First-principles data

According to r2SCAN meta-GGA, ScGa3 (P63/mmc, No. 194) has a magnetization M of 0.00 μ_B/atom.